Calculated properties

Task: estimate the RPBE//rev-vdW-DF2 result for the NH adsorbate layer on the mixed Mo–Si termination of tetragonal MoSi2(110) (periodic surface cell of 1.25 square nanometres) (remark: not checked against measurements; the surface itself rearranges; at best metastable in rev-vdW-DF2; may be far too high, as forms that rebuild the surface were set aside).
Answer: E_f per adsorbate at 13.6 nm⁻² (average, referenced to NH3(g) and H2(g)) 0.59 eV and E_f per adsorbate at 15.2 nm⁻² (average, referenced to NH3(g) and H2(g)) 0.86 eV

Q: What does r²SCAN+rVV10//rev-vdW-DF2 give for an adlayer of atomic H on Sc/Si-terminated ScSi(010) (axes c < a < b) (1.16 nm² cell) (remark: not checked against measurements)?
A: The E_form per adsorbate (mean, 13.8 nm⁻², H2(g) reference) is -0.13 eV, the E_form per adsorbate (mean, 16.3 nm⁻², H2(g) reference) is -0.05 eV and the E_form per adsorbate (mean, 20.6 nm⁻², H2(g) reference) is 0.05 eV.

Task: estimate the RPBE//rev-vdW-DF2 result for SiCl adlayer on the Ni(111) surface (periodic surface cell of 0.85 square nanometres) (remark: not checked against measurements; at best metastable in rev-vdW-DF2; a forced packing, past saturation).
Answer: E_f/adsorbate (mean) at 13.0 per nm², gas references SiH4, HCl and H2 -0.07 eV

Task: estimate the RPBE//rev-vdW-DF2 result for oxygen adatom layer on the silicon-terminated NiSi2(111) surface (periodic surface cell of 1.15 square nanometres) (remark: not checked against measurements; the surface itself rearranges; lies above a mixture of thinner and denser layers in rev-vdW-DF2; may be far too high, as forms that rebuild the surface were set aside).
Answer: E_form per adsorbate (mean, 10.4 nm⁻², O2(g) reference) -2.43 eV

Q: What does rev-vdW-DF2 give for MeC(NMe)2 adsorbed on the Al/Rh-terminated RhAl(110) surface (1.77 nm² cell, Me-amd: N,N'-dimethylacetamidinate) (remark: not checked against measurements)?
A: The E_f/adsorbate (mean) at 4.0 per nm², gas references CH4, NH3 and H2 is 3.65 eV.

Q: What does RPBE//rev-vdW-DF2 give for N(CH3)2-covered Al/Ni-terminated NiAl(110) (periodic surface cell of 0.94 square nanometres) (remark: not checked against measurements)?
A: The E_f/adsorbate (mean) at 1.1 per nm², gas references CH4, NH3 and H2 is 2.61 eV, the E_f/adsorbate (mean) at 2.1 per nm², gas references CH4, NH3 and H2 is 2.72 eV, the E_f/adsorbate (mean) at 3.2 per nm², gas references CH4, NH3 and H2 is 2.77 eV, the E_f/adsorbate (mean) at 4.3 per nm², gas references CH4, NH3 and H2 is 2.82 eV and the E_f/adsorbate (mean) at 5.3 per nm², gas references CH4, NH3 and H2 is 3.08 eV.

Task: estimate the optB88-vdW//rev-vdW-DF2 result for an adsorbed layer of N,N'-dimethylacetamidinate (Me-amd) ligands on cobalt (0001) (1.33 nm² cell, Me-amd: N,N'-dimethylacetamidinate) (remark: not checked against measurements).
Answer: E_f/adsorbate (mean) at 0.8 per nm², gas references CH4, NH3 and H2 3.00 eV, E_f/adsorbate (mean) at 1.5 per nm², gas references CH4, NH3 and H2 3.06 eV, E_f/adsorbate (mean) at 2.3 per nm², gas references CH4, NH3 and H2 3.10 eV, E_f/adsorbate (mean) at 3.0 per nm², gas references CH4, NH3 and H2 3.09 eV and E_f/adsorbate (mean) at 3.8 per nm², gas references CH4, NH3 and H2 3.33 eV

Q: What does RPBE//rev-vdW-DF2 give for CH3C adlayer on the Mo(110) surface (periodic surface cell of 1.12 square nanometres)?
A: The E_f per adsorbate at 8.9 nm⁻² (average, referenced to CH4(g) and H2(g)) is 1.98 eV, the E_f per adsorbate at 9.8 nm⁻² (average, referenced to CH4(g) and H2(g)) is 2.21 eV and the E_f per adsorbate at 10.7 nm⁻² (average, referenced to CH4(g) and H2(g)) is 2.41 eV.